DFT results

DFT (r2SCAN) run on trigonal HfTaSnS6 (P3m1), I_S defect (site 3 of 6), substituted fraction x = 1/24 (remark: doubtful: it includes the strain energy of another functional's geometry) finished: substitution energy = 1.02 eV
PET-MAD-S 1.6 (machine-learned potential) run on monoclinic Sc6InGaN8 (C2) finished: formation energy = -1.66 eV/atom
DFT (r2SCAN) run on stannite CCdTS, Ge_S defect, substituted fraction x = 1/16 finished: substitution energy = 2.59 eV
DFT (PBEsol) run on tetragonal CaNi4Sn2(101) (I4/mcm), 8.1 Å slab finished: work function = 4.03 eV
optB88-vdW run on orthorhombic K2LiGaAs2(110) (Cmce), 14.4 Å slab finished: electron affinity = 2.75 eV
TM run on delta′-dititanium nitride, Sr_Ti defect, substituted fraction x = 1/20 (remark: doubtful: it includes the strain energy of another functional's geometry) finished: substitution energy = 4.25 eV
vdW-DF3-opt2 run on tetragonal YPdBi2 (P4/nmm) (remark: doubtful: it includes the strain energy of another functional's geometry) finished: formation energy = -0.66 eV/atom
DFT (r2SCAN) run on rock-salt lead(II) telluride (Fm-3m), Ta_Pb defect, substituted fraction x = 1/16 finished: net spin moment of the cell = 2.969 μB, largest spin moment on one atom = 1.686 μB
DFT (r2SCAN) run on tetragonal Sc2Zn(100) (I4/mmm), 6.5 Å slab finished: mean distance to the nearest neighbour = 2.849 Å, distance between the film's outermost nuclei = 4.879 Å, shortest distance between two atoms = 2.796 Å
rev-vdW-DF2 run on Sn4Ge4Se3STe4 (Cm) finished: formation energy = -0.26 eV/atom
DFT (r2SCAN) run on Ba3In2AsP3 (Cm) finished: formation energy = -0.98 eV/atom
DFT (PBEsol) run on monoclinic Y2Nb2C3(001) (C2/m), 10.9 Å slab finished: density of states within about 0.2 eV of the Fermi level = 0.527 states/eV per atom